Calculated properties

| compound | symmetry | case | functional | remark | result |
|---|---|---|---|---|---|
| W2Pt | I4/mcm | - | HSE | - | cell volume per atom 16.2 Å³ per atom |
| HP-Bi2O3 | P31c | -0.8% biaxial strain in the (0001) plane | GGA-PBEsol | without LO-TO splitting | highest Γ-point phonon frequency 542 1/cm |
| Ag$_{2}$Cd$_{2}$I$_{5}$Cl | Cm, #8 | - | r²SCAN | doubtful | hole effective mass m$_{h}$* harmonically averaged over directions 0.881 m_0 |
| Na$_{3}$TeF | Pm$\bar{3}$m, #221 | external pressure of 6 GPa | HLE16 | - | theoretical smallest direct gap 4.446 eV |
| ZnSb2 | Immm | - | HSE | - | theoretical bandgap 0.00 eV |
| Ag2PbSiTe4 | I-42m | - | MACE-MPA-0 (machine-learned potential) | - | frequency of the lowest Γ-point optical mode (negative values denote imaginary frequencies) 17.98 1/cm |
| Na2LiInBr2Cl4 | P1 | - | r²SCAN | - | static dielectric constant 6.5 |
| YSc$_{2}$InN$_{4}$ | P4mm, #99 | (001) plane strained biaxially by +2.25%, remaining dimensions unchanged | r²SCAN | - | average nearest-neighbor distance ⟨d$_{NN}$⟩ 2.251 Å; shortest center-to-vertex distance in the In coordination polyhedron 2.299 Å; largest In–ligand distance in the first coordination shell 2.547 Å |
| Zr2InAs | R3m | - | r²SCAN | - | frequency of the lowest Γ-point optical mode (negative values denote imaginary frequencies) 78.67 1/cm |
| WRu$_{2}$Ni | P4/mmm, #123 | - | RPA@r2SCAN | - | E$_{f}$ 0.00 eV/atom |
| SnPtS$_{2}$Se$_{2}$ | P$\bar{3}$m1, #164 | +1% equibiaxial strain in (0001) | rev-vdW-DF2 | doubtful: it relaxed to a cell whose proportions differ from the given one's by over 8% | frequency of the lowest Γ-point optical mode (negative values denote imaginary frequencies) 33.36 1/cm |
| Rh | P6$_{3}$/mmc, #194 | - | DFT-LDA | - | electronic DOS in a window of about ±0.2 eV centered on the Fermi energy 1.408 states/eV per atom; average electron speed at the Fermi level 4.323 10⁵ m/s |